Task: estimate the r2SCAN meta-GGA result for PdSiS (Pca2₁).
Answer: enthalpy of formation -0.6 eV/atom

Q: What does PET-OMat-S (machine-learned potential) give for MgV₂P₂O₁₀ (C2/m)?
A: The V/N is 12 Å3/atom.

Q: What does DFT (PBEsol) give for YCo2B2 (Fddd) (remark: without LO-TO splitting)?
A: The highest optical phonon frequency at Γ is 778 cm^-1.

Q: What does HSE06 hybrid DFT give for TiMoN₂ (P4/mmm)?
A: The calculated electronic band gap is 0.0 eV.

Task: estimate the GW (G0W0 from PBEsol) result for Ca₂HfGeO₆ (I4/m).
Answer: calculated Eg (direct) 6.562 eV and 50th-percentile optical transition energy 11.38 eV

Q: What does SOGGA give for GaNbO4 (P1) (remark: doubtful: it includes the strain energy of another functional's geometry)?
A: The enthalpy of formation is -2.3 eV/atom.

Task: estimate the DFT (PBEsol) result for KDyTe2 (R-3m).
Answer: bulk modulus 28 GPa

Q: What does optB88-vdW give for Mg2CuScS4 (I-42m)?
A: The direction-averaged hole mass mh (harmonic mean) is 1.947 m_e.

Task: estimate the TASK result for YVS₄ (I4₁/a).
Answer: direction-averaged hole mass mh (harmonic mean) 1.618 m_e

Task: estimate the SevenNet-0 (machine-learned potential) result for TiGaCl₆ (R-3).
Answer: elastic constant C44 21.75 GPa, Poisson's ratio (Voigt–Reuss–Hill average) 0.140, speed of sound (longitudinal, polycrystalline) 3.817 km s⁻¹, S-wave velocity of the polycrystalline material 2.469 km s⁻¹ and Debye temperature derived from elastic moduli 280.4 K

Q: What does OFR2 give for IrRhSi₂ (P2₁/m) (+0.5% (010) biaxial strain)?
A: The E_strained − E_unstrained is 0.678 meV atom⁻¹ and the mean in-plane normal stress in the tension-positive convention is 1.519 GPa.

Task: estimate the MS0 result for Co2Ni3 (C2/m) (remark: doubtful: it includes the strain energy of another functional's geometry).
Answer: enthalpy of formation -0.1 eV/atom